Relaxed structures from a DFT study of the etch step *Al + *NH2 + HCl(g) → *Al-Cl + NH3(g) (HCl turning NH2 into NH3; once the site has reacted with 1 HCl) on AlN(10-10), with one OH on each top Al and one H on each top N

They can include metastable forms, forms that only their symmetry keeps from distorting, and reference structures, such as a clean host or a free molecule. Many lattices were held, and may come from another functional. Learned potentials proposed many of the starting structures, and made any amorphous part.

A slab (48 Al, 1 Cl, 25 H, 48 N and 12 O atoms), relaxed in r2SCAN+rVV10 with the first 66 atoms held:
134
Lattice="10.556 0 0 -4.6852 8.7729 0 0 0 27.5" pbc="T T F"
H 3.759 1.331 6
H 6.495 2.793 6.001
H -1.322 4.256 6
H 1.415 5.717 6.001
H 4.154 7.18 6
H -3.665 8.642 6.001
O 1.744 0.235 6.521
O 4.482 1.697 6.521
O 7.219 3.159 6.521
O -0.599 4.622 6.521
O 2.139 6.083 6.521
O 4.877 7.546 6.521
H 8.129 1.276 7.295
H 0.311 2.738 7.295
H 3.049 4.2 7.295
H 5.787 5.662 7.295
H -2.032 7.125 7.295
H 0.706 8.587 7.295
Al 1.382 0.71 8.15
N 8.305 0.917 8.241
Al 4.12 2.172 8.15
N 0.487 2.38 8.241
Al 6.857 3.634 8.15
N 3.225 3.842 8.241
Al -0.961 5.096 8.15
N 5.963 5.304 8.241
Al 1.777 6.558 8.15
N -1.856 6.766 8.241
Al 4.515 8.021 8.15
N 0.882 8.228 8.241
Al 6.636 0.75 9.088
N 3.014 0.944 9.072
Al -1.182 2.212 9.088
N 5.751 2.406 9.072
Al 1.556 3.675 9.088
N 8.489 3.868 9.072
Al 4.293 5.137 9.088
N 0.671 5.33 9.072
Al -3.525 6.599 9.088
N 3.409 6.792 9.072
Al -0.787 8.061 9.088
N -4.409 8.254 9.072
Al 0 -0.001 10.861
N 6.924 0.212 10.868
Al 2.738 1.462 10.861
N -0.894 1.675 10.868
Al 5.475 2.924 10.861
N 1.844 3.137 10.868
Al -2.343 4.386 10.861
N 4.582 4.599 10.868
Al 0.395 5.848 10.861
N -3.237 6.061 10.868
Al 3.133 7.31 10.861
N -0.499 7.523 10.868
Al 5.278 0.001 11.768
N 1.645 0.212 11.762
Al 8.015 1.463 11.768
N 4.383 1.675 11.762
Al 0.197 2.925 11.768
N 7.121 3.137 11.762
Al 2.935 4.387 11.768
N -0.697 4.599 11.762
Al 5.673 5.849 11.768
N 2.041 6.061 11.762
Al -2.145 7.311 11.768
N 4.778 7.523 11.762
N 8.289 0.936 13.543
N 0.479 2.403 13.548
Al 6.828 3.664 13.542
N 3.226 3.861 13.542
Al -0.979 5.129 13.542
Al 1.765 6.596 13.539
Al 4.503 8.036 13.545
Al 1.375 0.724 13.556
Al 4.111 2.181 13.553
N 5.961 5.348 13.573
N -1.868 6.799 13.58
N 0.847 8.254 13.578
Al 9.37 2.202 14.417
N 5.751 2.408 14.449
Al 1.577 3.668 14.418
N 8.476 3.874 14.416
N 0.68 5.338 14.411
N 3.41 6.791 14.44
Al 6.642 0.734 14.453
N 3.019 0.928 14.472
Al 4.306 5.118 14.452
Al -3.493 6.587 14.517
Al -0.786 8.017 14.54
N 6.149 8.249 14.453
Al 10.476 0.03 16.194
N 6.922 0.22 16.223
Al 2.748 1.531 16.218
N 9.632 1.697 16.191
Al 5.46 2.934 16.237
N 1.864 3.174 16.192
Al 8.184 4.372 16.191
N 4.587 4.593 16.227
Al 0.451 5.854 16.187
Al 3.116 7.339 16.218
N -3.203 6.075 16.338
N -0.504 7.466 16.375
N -0.665 4.575 16.944
Al 0.206 2.936 17.046
N 1.452 0.516 17.135
Al 8.022 1.445 17.14
N 4.403 1.63 17.092
N 7.131 3.106 17.069
N 2.082 6.03 17.062
N 4.786 7.497 17.061
Al 2.956 4.372 17.155
Al 5.664 5.82 17.183
Al 0.631 8.736 17.248
Al -1.861 6.745 17.562
H -2.778 8.646 17.791
H 1.095 1.139 17.907
H 4.179 1.979 18.035
H 6.968 3.458 18.02
H -0.856 4.699 17.958
H 1.881 6.43 17.993
H 4.593 7.844 18.01
O 0.365 2.494 18.727
O 8.336 0.913 18.762
O 3.08 3.749 18.768
O 5.658 5.238 18.813
O -2.076 5.505 18.849
O 1.239 8.197 18.774
H 2.027 8.631 19.131
H 1.12 2.867 19.207
H 9.03 1.365 19.257
H 3.78 4.137 19.309
H 6.489 5.346 19.292
Cl -1.696 8.214 19.322
H -1.854 5.845 19.721

A slab (48 Al, 1 Cl, 25 H, 48 N and 12 O atoms), relaxed in r2SCAN+rVV10 with the first 66 atoms held:
134
Lattice="10.556 0 0 -4.6852 8.7729 0 0 0 27.5" pbc="T T F"
H 3.759 1.331 6
H 6.495 2.793 6.001
H -1.322 4.256 6
H 1.415 5.717 6.001
H 4.154 7.18 6
H -3.665 8.642 6.001
O 1.744 0.235 6.521
O 4.482 1.697 6.521
O 7.219 3.159 6.521
O -0.599 4.622 6.521
O 2.139 6.083 6.521
O 4.877 7.546 6.521
H 8.129 1.276 7.295
H 0.311 2.738 7.295
H 3.049 4.2 7.295
H 5.787 5.662 7.295
H -2.032 7.125 7.295
H 0.706 8.587 7.295
Al 1.382 0.71 8.15
N 8.305 0.917 8.241
Al 4.12 2.172 8.15
N 0.487 2.38 8.241
Al 6.857 3.634 8.15
N 3.225 3.842 8.241
Al -0.961 5.096 8.15
N 5.963 5.304 8.241
Al 1.777 6.558 8.15
N -1.856 6.766 8.241
Al 4.515 8.021 8.15
N 0.882 8.228 8.241
Al 6.636 0.75 9.088
N 3.014 0.944 9.072
Al -1.182 2.212 9.088
N 5.751 2.406 9.072
Al 1.556 3.675 9.088
N 8.489 3.868 9.072
Al 4.293 5.137 9.088
N 0.671 5.33 9.072
Al -3.525 6.599 9.088
N 3.409 6.792 9.072
Al -0.787 8.061 9.088
N -4.409 8.254 9.072
Al 0 -0.001 10.861
N 6.924 0.212 10.868
Al 2.738 1.462 10.861
N -0.894 1.675 10.868
Al 5.475 2.924 10.861
N 1.844 3.137 10.868
Al -2.343 4.386 10.861
N 4.582 4.599 10.868
Al 0.395 5.848 10.861
N -3.237 6.061 10.868
Al 3.133 7.31 10.861
N -0.499 7.523 10.868
Al 5.278 0.001 11.768
N 1.645 0.212 11.762
Al 8.015 1.463 11.768
N 4.383 1.675 11.762
Al 0.197 2.925 11.768
N 7.121 3.137 11.762
Al 2.935 4.387 11.768
N -0.697 4.599 11.762
Al 5.673 5.849 11.768
N 2.041 6.061 11.762
Al -2.145 7.311 11.768
N 4.778 7.523 11.762
N 8.286 0.933 13.54
Al 6.828 3.664 13.54
N 3.222 3.86 13.546
Al -0.977 5.129 13.543
Al 1.764 6.595 13.54
Al 4.504 8.037 13.546
Al 1.374 0.726 13.557
Al 4.109 2.18 13.555
N 0.48 2.405 13.55
N 5.963 5.348 13.568
N -1.865 6.8 13.579
N 0.845 8.252 13.577
Al 9.368 2.2 14.411
N 5.753 2.406 14.446
Al 1.578 3.664 14.435
N 8.476 3.874 14.414
Al 4.307 5.121 14.446
N 0.682 5.336 14.42
N 3.408 6.793 14.439
Al 6.641 0.731 14.452
N 3.015 0.931 14.479
Al -3.492 6.588 14.51
Al -0.788 8.02 14.536
N -4.405 8.249 14.454
Al 10.481 0.034 16.198
N 6.914 0.208 16.224
Al 2.739 1.53 16.232
N 9.623 1.691 16.174
Al 5.456 2.942 16.23
N 1.854 3.174 16.222
Al 8.183 4.368 16.189
N 4.594 4.604 16.212
Al 0.456 5.85 16.195
Al 3.122 7.334 16.219
N -3.197 6.075 16.327
N -0.5 7.469 16.372
N -0.672 4.582 16.954
Al 8.023 1.44 17.138
N 4.399 1.639 17.085
Al 0.184 2.927 17.064
N 7.128 3.102 17.065
N 2.085 6.029 17.075
N 4.789 7.498 17.057
N 1.453 0.51 17.161
Al 2.975 4.367 17.174
Al 5.669 5.824 17.173
Al 0.626 8.757 17.227
Al -1.857 6.746 17.534
H -2.785 8.647 17.825
H 1.092 1.157 17.928
H 4.178 2.024 18.018
H 6.968 3.449 18.017
H -0.851 4.7 17.968
H 1.913 6.402 18.018
H 4.616 7.852 18.007
O 0.346 2.457 18.72
O 8.467 0.988 18.753
O 3.298 3.791 18.759
O 5.721 5.279 18.813
O 1.332 8.347 18.773
O -2.075 5.55 18.854
H -0.423 2.035 19.135
H 7.749 0.543 19.227
H 4.051 4.211 19.2
H 6.585 5.366 19.238
Cl -1.622 8.239 19.35
H 0.73 8.262 19.518
H -1.856 5.893 19.725

A slab (48 Al, 1 Cl, 25 H, 48 N and 12 O atoms), relaxed in r2SCAN+rVV10 with the first 66 atoms held:
134
Lattice="10.556 0 0 -4.6852 8.7729 0 0 0 30" pbc="T T F"
H 3.759 1.331 6
H 6.495 2.793 6.001
H -1.322 4.256 6
H 1.415 5.717 6.001
H 4.154 7.18 6
H -3.665 8.642 6.001
O 1.744 0.235 6.521
O 4.482 1.697 6.521
O 7.219 3.159 6.521
O -0.599 4.622 6.521
O 2.139 6.083 6.521
O 4.877 7.546 6.521
H 8.129 1.276 7.295
H 0.311 2.738 7.295
H 3.049 4.2 7.295
H 5.787 5.662 7.295
H -2.032 7.125 7.295
H 0.706 8.587 7.295
Al 1.382 0.71 8.15
N 8.305 0.917 8.241
Al 4.12 2.172 8.15
N 0.487 2.38 8.241
Al 6.857 3.634 8.15
N 3.225 3.842 8.241
Al -0.961 5.096 8.15
N 5.963 5.304 8.241
Al 1.777 6.558 8.15
N -1.856 6.766 8.241
Al 4.515 8.021 8.15
N 0.882 8.228 8.241
Al 6.636 0.75 9.088
N 3.014 0.944 9.072
Al -1.182 2.212 9.088
N 5.751 2.406 9.072
Al 1.556 3.675 9.088
N 8.489 3.868 9.072
Al 4.293 5.137 9.088
N 0.671 5.33 9.072
Al -3.525 6.599 9.088
N 3.409 6.792 9.072
Al -0.787 8.061 9.088
N -4.409 8.254 9.072
Al 0 -0.001 10.861
N 6.924 0.212 10.868
Al 2.738 1.462 10.861
N -0.894 1.675 10.868
Al 5.475 2.924 10.861
N 1.844 3.137 10.868
Al -2.343 4.386 10.861
N 4.582 4.599 10.868
Al 0.395 5.848 10.861
N -3.237 6.061 10.868
Al 3.133 7.31 10.861
N -0.499 7.523 10.868
Al 5.278 0.001 11.768
N 1.645 0.212 11.762
Al 8.015 1.463 11.768
N 4.383 1.675 11.762
Al 0.197 2.925 11.768
N 7.121 3.137 11.762
Al 2.935 4.387 11.768
N -0.697 4.599 11.762
Al 5.673 5.849 11.768
N 2.041 6.061 11.762
Al -2.145 7.311 11.768
N 4.778 7.523 11.762
N 8.292 0.929 13.543
Al 4.108 2.19 13.545
N 0.475 2.405 13.549
Al 6.827 3.663 13.536
N 3.223 3.87 13.545
Al -0.976 5.13 13.547
Al 1.763 6.595 13.546
Al 1.37 0.726 13.554
N 5.964 5.349 13.578
N -1.871 6.796 13.575
Al 4.509 8.031 13.552
N 0.854 8.258 13.568
N 3.014 0.942 14.448
Al 9.369 2.194 14.416
N 5.753 2.405 14.441
Al 1.569 3.678 14.42
N 8.475 3.864 14.408
N 0.674 5.349 14.434
N 3.41 6.793 14.45
Al 6.646 0.728 14.452
Al 4.308 5.123 14.456
Al -3.482 6.577 14.534
Al -0.79 8.035 14.504
N -4.398 8.242 14.469
Al 10.494 0.033 16.211
N 6.929 0.206 16.23
Al 2.75 1.537 16.195
N 9.622 1.681 16.192
Al 5.455 2.947 16.218
N 1.848 3.173 16.188
Al 8.167 4.339 16.179
N 4.588 4.606 16.231
Al 0.425 5.873 16.229
Al 3.131 7.328 16.234
N -0.52 7.523 16.307
N -3.178 6.036 16.369
N -0.716 4.547 16.936
Al 0.189 2.924 17.036
N 1.495 0.53 17.145
N 4.394 1.654 17.056
N 7.117 3.085 17.069
N 2.077 6.037 17.079
N 4.806 7.492 17.085
Al 8.017 1.434 17.152
Al 2.949 4.366 17.153
Al 5.683 5.813 17.221
Al 0.618 8.766 17.188
Al -1.773 6.725 17.543
H -2.904 8.545 17.769
H 1.158 1.154 17.923
H 4.191 1.994 18.005
H 6.906 3.442 18.01
H -0.698 4.715 17.959
H 1.841 6.352 18.029
H 4.615 7.858 18.028
O 0.343 2.491 18.718
O -0.55 6.21 18.721
O 8.296 0.893 18.777
O 3.041 3.721 18.761
O 5.631 5.03 18.78
O 0.984 8.428 18.844
H 6.457 0.071 19.222
H 1.066 2.906 19.211
H 8.999 1.326 19.276
H 3.775 4.077 19.28
Cl -3.047 7.385 19.341
H -0.258 6.872 19.362
H 6.078 5.473 19.507

A slab (48 Al, 2 Cl, 26 H, 48 N and 12 O atoms), relaxed in r2SCAN+rVV10 with the first 66 atoms held:
136
Lattice="10.556 0 0 -4.6852 8.7729 0 0 0 30" pbc="T T F"
H 3.759 1.331 6
H 6.495 2.793 6.001
H -1.322 4.256 6
H 1.415 5.717 6.001
H 4.154 7.18 6
H -3.665 8.642 6.001
O 1.744 0.235 6.521
O 4.482 1.697 6.521
O 7.219 3.159 6.521
O -0.599 4.622 6.521
O 2.139 6.083 6.521
O 4.877 7.546 6.521
H 8.129 1.276 7.295
H 0.311 2.738 7.295
H 3.049 4.2 7.295
H 5.787 5.662 7.295
H -2.032 7.125 7.295
H 0.706 8.587 7.295
Al 1.382 0.71 8.15
N 8.305 0.917 8.241
Al 4.12 2.172 8.15
N 0.487 2.38 8.241
Al 6.857 3.634 8.15
N 3.225 3.842 8.241
Al -0.961 5.096 8.15
N 5.963 5.304 8.241
Al 1.777 6.558 8.15
N -1.856 6.766 8.241
Al 4.515 8.021 8.15
N 0.882 8.228 8.241
Al 6.636 0.75 9.088
N 3.014 0.944 9.072
Al -1.182 2.212 9.088
N 5.751 2.406 9.072
Al 1.556 3.675 9.088
N 8.489 3.868 9.072
Al 4.293 5.137 9.088
N 0.671 5.33 9.072
Al -3.525 6.599 9.088
N 3.409 6.792 9.072
Al -0.787 8.061 9.088
N -4.409 8.254 9.072
Al 0 -0.001 10.861
N 6.924 0.212 10.868
Al 2.738 1.462 10.861
N -0.894 1.675 10.868
Al 5.475 2.924 10.861
N 1.844 3.137 10.868
Al -2.343 4.386 10.861
N 4.582 4.599 10.868
Al 0.395 5.848 10.861
N -3.237 6.061 10.868
Al 3.133 7.31 10.861
N -0.499 7.523 10.868
Al 5.278 0.001 11.768
N 1.645 0.212 11.762
Al 8.015 1.463 11.768
N 4.383 1.675 11.762
Al 0.197 2.925 11.768
N 7.121 3.137 11.762
Al 2.935 4.387 11.768
N -0.697 4.599 11.762
Al 5.673 5.849 11.768
N 2.041 6.061 11.762
Al -2.145 7.311 11.768
N 4.778 7.523 11.762
N 8.289 0.933 13.544
Al 4.118 2.194 13.537
Al 6.832 3.662 13.543
N 3.22 3.87 13.544
Al -0.981 5.131 13.546
Al 1.762 6.597 13.545
Al 4.501 8.03 13.544
Al 1.373 0.723 13.553
N 0.476 2.404 13.552
N 5.963 5.343 13.577
N -1.873 6.799 13.583
N 0.851 8.255 13.575
N 3.033 0.943 14.433
Al 9.367 2.201 14.421
N 5.754 2.409 14.446
Al 1.563 3.687 14.419
N 8.479 3.872 14.419
N 0.668 5.354 14.428
N 3.405 6.794 14.45
N 6.149 8.23 14.443
Al 6.645 0.731 14.457
Al 4.304 5.124 14.455
Al -3.488 6.564 14.536
Al -0.785 8.024 14.524
Al 2.776 1.616 16.147
Al 10.438 0.036 16.166
N 6.916 0.204 16.231
N 9.608 1.681 16.192
Al 5.465 2.957 16.228
N 1.855 3.206 16.192
Al 8.203 4.333 16.209
N 4.58 4.611 16.227
Al 0.411 5.842 16.223
Al 3.119 7.327 16.238
N -3.17 6.031 16.388
N -0.545 7.486 16.372
H -2.632 8.321 16.598
N 1.574 0.405 16.867
N -0.668 4.506 16.974
N 4.391 1.657 17.064
Al 0.226 2.864 17.082
N 7.123 3.085 17.077
N 2.053 6.049 17.091
N 4.799 7.485 17.075
Al 8.01 1.434 17.171
Al 2.951 4.394 17.162
Al 5.685 5.806 17.231
Al 0.614 8.766 17.195
Al -1.861 6.759 17.638
H 1.527 0.457 17.889
H 4.202 2.02 18.01
H 6.91 3.484 18.006
H -0.703 4.743 17.986
H 1.847 6.395 18.038
H 4.644 7.878 18.016
O 0.602 2.391 18.7
O 8.506 0.97 18.764
O 3.275 3.853 18.77
O 5.858 5.068 18.781
O 1.195 8.467 18.794
O -0.818 6.133 18.911
H -0.105 1.976 19.213
H 5.075 4.653 19.171
H 7.793 0.606 19.306
H 2.569 3.435 19.28
Cl -3.168 7.654 19.315
H 0.608 8.437 19.555
H -1.142 6.241 19.809
H 2.734 0.301 20.312
Cl 3.636 1.103 20.819

A slab (48 Al, 2 Cl, 26 H, 48 N and 12 O atoms), relaxed in r2SCAN+rVV10 with the first 66 atoms held:
136
Lattice="10.556 0 0 -4.6852 8.7729 0 0 0 30" pbc="T T F"
H 3.759 1.331 6
H 6.495 2.793 6.001
H -1.322 4.256 6
H 1.415 5.717 6.001
H 4.154 7.18 6
H -3.665 8.642 6.001
O 1.744 0.235 6.521
O 4.482 1.697 6.521
O 7.219 3.159 6.521
O -0.599 4.622 6.521
O 2.139 6.083 6.521
O 4.877 7.546 6.521
H 8.129 1.276 7.295
H 0.311 2.738 7.295
H 3.049 4.2 7.295
H 5.787 5.662 7.295
H -2.032 7.125 7.295
H 0.706 8.587 7.295
Al 1.382 0.71 8.15
N 8.305 0.917 8.241
Al 4.12 2.172 8.15
N 0.487 2.38 8.241
Al 6.857 3.634 8.15
N 3.225 3.842 8.241
Al -0.961 5.096 8.15
N 5.963 5.304 8.241
Al 1.777 6.558 8.15
N -1.856 6.766 8.241
Al 4.515 8.021 8.15
N 0.882 8.228 8.241
Al 6.636 0.75 9.088
N 3.014 0.944 9.072
Al -1.182 2.212 9.088
N 5.751 2.406 9.072
Al 1.556 3.675 9.088
N 8.489 3.868 9.072
Al 4.293 5.137 9.088
N 0.671 5.33 9.072
Al -3.525 6.599 9.088
N 3.409 6.792 9.072
Al -0.787 8.061 9.088
N -4.409 8.254 9.072
Al 0 -0.001 10.861
N 6.924 0.212 10.868
Al 2.738 1.462 10.861
N -0.894 1.675 10.868
Al 5.475 2.924 10.861
N 1.844 3.137 10.868
Al -2.343 4.386 10.861
N 4.582 4.599 10.868
Al 0.395 5.848 10.861
N -3.237 6.061 10.868
Al 3.133 7.31 10.861
N -0.499 7.523 10.868
Al 5.278 0.001 11.768
N 1.645 0.212 11.762
Al 8.015 1.463 11.768
N 4.383 1.675 11.762
Al 0.197 2.925 11.768
N 7.121 3.137 11.762
Al 2.935 4.387 11.768
N -0.697 4.599 11.762
Al 5.673 5.849 11.768
N 2.041 6.061 11.762
Al -2.145 7.311 11.768
N 4.778 7.523 11.762
Al 6.832 3.65 13.538
Al -0.97 5.118 13.544
N 5.952 5.332 13.548
Al 1.77 6.595 13.543
Al 1.365 0.735 13.555
N 8.295 0.937 13.551
Al 4.101 2.194 13.553
N 0.48 2.405 13.558
N 3.204 3.865 13.566
N -1.862 6.796 13.554
Al 4.501 8.043 13.554
N 0.865 8.263 13.557
N 5.745 2.402 14.437
N 8.498 3.845 14.414
N 0.686 5.32 14.431
Al -3.51 6.582 14.442
Al 6.658 0.736 14.482
N 2.994 0.959 14.493
Al 9.392 2.17 14.458
Al 1.563 3.643 14.486
Al 4.302 5.127 14.45
N 3.407 6.802 14.457
Al -0.781 8.055 14.454
N -4.399 8.254 14.466
Al 10.51 0.033 16.234
N -0.885 1.689 16.233
Al 5.437 2.929 16.213
Al 8.13 4.291 16.163
N 4.599 4.604 16.211
Al 0.52 5.878 16.18
N 7.332 6.002 16.193
Al 3.144 7.385 16.249
N -0.449 7.501 16.207
N 6.927 0.243 16.259
Al 2.695 1.542 16.266
N 1.779 3.195 16.334
N 4.364 1.647 17.083
N 7.065 3.086 17.064
N -0.78 4.793 17.077
N 2.106 6.057 17.106
Al -1.778 6.635 17.124
N 4.827 7.482 17.073
Al 3.009 4.402 17.202
Al 5.711 5.823 17.157
Al 0.609 8.764 17.15
N 1.529 0.4 17.253
Al 0.055 2.956 17.335
Al 8.091 1.501 17.411
H -2.742 8.423 17.835
H 1.253 1.002 18.045
H 4.249 2.002 18.041
H 6.933 3.538 17.979
H 1.886 6.435 18.037
H 4.607 7.829 18.023
H -0.886 4.817 18.101
O -1.351 2.659 18.503
O 8.023 0.469 18.827
O 3.765 4.164 18.756
O 6.273 5.422 18.755
O -1.928 7.067 18.776
O 0.801 8.167 18.773
H 2.532 8.77 19.081
H -2.69 6.686 19.244
H 5.569 5.042 19.298
H 0.014 7.907 19.267
H 9.313 2.295 19.385
Cl 1.247 2.798 19.378
H 3.211 3.933 19.505
H 0.673 0.843 20.461
Cl -4.38 8.393 20.667

A slab (48 Al, 2 Cl, 26 H, 48 N and 12 O atoms), relaxed in r2SCAN+rVV10 with the first 66 atoms held:
136
Lattice="10.556 0 0 -4.6852 8.7729 0 0 0 30" pbc="T T F"
H 3.759 1.331 6
H 6.495 2.793 6.001
H -1.322 4.256 6
H 1.415 5.717 6.001
H 4.154 7.18 6
H -3.665 8.642 6.001
O 1.744 0.235 6.521
O 4.482 1.697 6.521
O 7.219 3.159 6.521
O -0.599 4.622 6.521
O 2.139 6.083 6.521
O 4.877 7.546 6.521
H 8.129 1.276 7.295
H 0.311 2.738 7.295
H 3.049 4.2 7.295
H 5.787 5.662 7.295
H -2.032 7.125 7.295
H 0.706 8.587 7.295
Al 1.382 0.71 8.15
N 8.305 0.917 8.241
Al 4.12 2.172 8.15
N 0.487 2.38 8.241
Al 6.857 3.634 8.15
N 3.225 3.842 8.241
Al -0.961 5.096 8.15
N 5.963 5.304 8.241
Al 1.777 6.558 8.15
N -1.856 6.766 8.241
Al 4.515 8.021 8.15
N 0.882 8.228 8.241
Al 6.636 0.75 9.088
N 3.014 0.944 9.072
Al -1.182 2.212 9.088
N 5.751 2.406 9.072
Al 1.556 3.675 9.088
N 8.489 3.868 9.072
Al 4.293 5.137 9.088
N 0.671 5.33 9.072
Al -3.525 6.599 9.088
N 3.409 6.792 9.072
Al -0.787 8.061 9.088
N -4.409 8.254 9.072
Al 0 -0.001 10.861
N 6.924 0.212 10.868
Al 2.738 1.462 10.861
N -0.894 1.675 10.868
Al 5.475 2.924 10.861
N 1.844 3.137 10.868
Al -2.343 4.386 10.861
N 4.582 4.599 10.868
Al 0.395 5.848 10.861
N -3.237 6.061 10.868
Al 3.133 7.31 10.861
N -0.499 7.523 10.868
Al 5.278 0.001 11.768
N 1.645 0.212 11.762
Al 8.015 1.463 11.768
N 4.383 1.675 11.762
Al 0.197 2.925 11.768
N 7.121 3.137 11.762
Al 2.935 4.387 11.768
N -0.697 4.599 11.762
Al 5.673 5.849 11.768
N 2.041 6.061 11.762
Al -2.145 7.311 11.768
N 4.778 7.523 11.762
N 8.288 0.93 13.541
Al 4.115 2.194 13.538
Al 6.832 3.663 13.54
Al -0.977 5.13 13.548
Al 1.761 6.594 13.548
Al 4.5 8.029 13.544
Al 1.373 0.723 13.553
N 0.478 2.406 13.556
N 3.221 3.871 13.551
N 5.965 5.345 13.576
N -1.869 6.798 13.578
N 0.851 8.255 13.572
N 3.029 0.945 14.435
Al 9.363 2.202 14.415
N 5.754 2.409 14.445
Al 1.563 3.685 14.433
N 8.474 3.871 14.412
N 0.671 5.353 14.436
N 6.151 8.228 14.443
Al 6.643 0.729 14.453
Al 4.311 5.127 14.454
Al -3.48 6.565 14.53
N 3.405 6.792 14.454
Al -0.784 8.025 14.52
Al 10.433 0.039 16.162
N 6.909 0.206 16.227
Al 2.775 1.596 16.157
N 9.599 1.674 16.177
Al 5.473 2.951 16.224
N 1.865 3.196 16.219
Al 8.209 4.336 16.203
N 4.605 4.617 16.235
Al 0.399 5.845 16.239
Al 3.108 7.331 16.239
N -3.159 6.036 16.382
N -0.547 7.496 16.351
H -2.676 8.306 16.624
N 1.559 0.407 16.89
N -0.666 4.482 16.944
N 4.396 1.659 17.061
Al 0.206 2.848 17.089
N 7.126 3.09 17.08
Al 2.961 4.407 17.13
N 2.053 6.043 17.097
N 4.792 7.492 17.07
Al 8.007 1.426 17.162
Al 5.701 5.838 17.21
Al 0.607 8.752 17.2
Al -1.842 6.776 17.652
H 1.486 0.45 17.914
H 4.214 1.967 18.023
H 6.94 3.439 18.028
H -0.682 4.732 17.963
H 1.824 6.374 18.048
H 4.609 7.878 18.009
O 0.326 2.232 18.688
O 8.283 0.843 18.765
O 3.355 3.91 18.787
O 5.691 5.086 18.794
O -0.767 6.059 18.815
O 0.954 8.357 18.832
H 4.23 4.308 19.058
H 9.049 1.228 19.216
Cl -3.127 7.6 19.307
H 1.725 8.751 19.261
H 0.614 2.78 19.442
H 6.102 5.56 19.526
H 2.534 4.112 19.666
H -0.554 6.464 19.659
Cl 1.412 4.408 20.665

A slab (48 Al, 2 Cl, 26 H, 48 N and 12 O atoms), relaxed in r2SCAN+rVV10 with the first 66 atoms held:
136
Lattice="10.556 0 0 -4.6852 8.7729 0 0 0 30" pbc="T T F"
H 3.759 1.331 6
H 6.495 2.793 6.001
H -1.322 4.256 6
H 1.415 5.717 6.001
H 4.154 7.18 6
H -3.665 8.642 6.001
O 1.744 0.235 6.521
O 4.482 1.697 6.521
O 7.219 3.159 6.521
O -0.599 4.622 6.521
O 2.139 6.083 6.521
O 4.877 7.546 6.521
H 8.129 1.276 7.295
H 0.311 2.738 7.295
H 3.049 4.2 7.295
H 5.787 5.662 7.295
H -2.032 7.125 7.295
H 0.706 8.587 7.295
Al 1.382 0.71 8.15
N 8.305 0.917 8.241
Al 4.12 2.172 8.15
N 0.487 2.38 8.241
Al 6.857 3.634 8.15
N 3.225 3.842 8.241
Al -0.961 5.096 8.15
N 5.963 5.304 8.241
Al 1.777 6.558 8.15
N -1.856 6.766 8.241
Al 4.515 8.021 8.15
N 0.882 8.228 8.241
Al 6.636 0.75 9.088
N 3.014 0.944 9.072
Al -1.182 2.212 9.088
N 5.751 2.406 9.072
Al 1.556 3.675 9.088
N 8.489 3.868 9.072
Al 4.293 5.137 9.088
N 0.671 5.33 9.072
Al -3.525 6.599 9.088
N 3.409 6.792 9.072
Al -0.787 8.061 9.088
N -4.409 8.254 9.072
Al 0 -0.001 10.861
N 6.924 0.212 10.868
Al 2.738 1.462 10.861
N -0.894 1.675 10.868
Al 5.475 2.924 10.861
N 1.844 3.137 10.868
Al -2.343 4.386 10.861
N 4.582 4.599 10.868
Al 0.395 5.848 10.861
N -3.237 6.061 10.868
Al 3.133 7.31 10.861
N -0.499 7.523 10.868
Al 5.278 0.001 11.768
N 1.645 0.212 11.762
Al 8.015 1.463 11.768
N 4.383 1.675 11.762
Al 0.197 2.925 11.768
N 7.121 3.137 11.762
Al 2.935 4.387 11.768
N -0.697 4.599 11.762
Al 5.673 5.849 11.768
N 2.041 6.061 11.762
Al -2.145 7.311 11.768
N 4.778 7.523 11.762
N 8.288 0.93 13.54
Al 4.115 2.194 13.539
Al 6.831 3.663 13.539
Al -0.977 5.13 13.548
Al 1.761 6.595 13.548
Al 4.501 8.029 13.544
Al 1.372 0.724 13.553
N 0.478 2.406 13.556
N 3.221 3.871 13.551
N 5.965 5.345 13.576
N -1.869 6.799 13.578
N 0.851 8.255 13.571
N 3.028 0.945 14.436
Al 9.363 2.201 14.414
N 5.754 2.409 14.444
Al 1.563 3.685 14.433
N 8.474 3.871 14.412
N 0.671 5.352 14.436
N 6.151 8.228 14.444
Al 6.643 0.73 14.453
Al 4.311 5.127 14.455
Al -3.48 6.566 14.532
N 3.405 6.792 14.453
Al -0.785 8.026 14.52
Al 10.435 0.039 16.164
N 6.909 0.206 16.226
Al 2.773 1.597 16.158
N 9.599 1.674 16.177
Al 5.47 2.951 16.224
N 1.862 3.197 16.219
Al 8.204 4.335 16.201
N 4.604 4.617 16.235
Al 0.403 5.846 16.239
Al 3.11 7.331 16.238
N -0.544 7.496 16.349
N -3.157 6.036 16.382
H -2.674 8.307 16.645
N 1.558 0.41 16.898
N -0.671 4.486 16.946
N 4.394 1.66 17.06
Al 0.204 2.849 17.085
N 7.124 3.089 17.079
Al 2.961 4.405 17.14
N 2.055 6.044 17.097
N 4.794 7.492 17.072
Al 8.006 1.426 17.161
Al 5.702 5.836 17.212
Al 0.606 8.754 17.2
Al -1.824 6.76 17.65
H 1.483 0.462 17.92
H 4.209 1.975 18.02
H 6.935 3.441 18.026
H -0.685 4.717 17.966
H 1.826 6.384 18.044
H 4.608 7.876 18.01
O 0.309 2.237 18.686
O 8.276 0.841 18.764
O 3.327 3.896 18.789
O 5.7 5.085 18.794
O -0.724 6.07 18.817
O 0.956 8.367 18.834
H 4.196 4.281 19.072
H 9.04 1.228 19.217
Cl -3.099 7.589 19.309
H 1.73 8.766 19.254
H 0.606 2.756 19.454
H 6.114 5.563 19.522
H -0.529 6.521 19.643
H 2.463 4.068 19.777
Cl 1.449 4.275 20.797
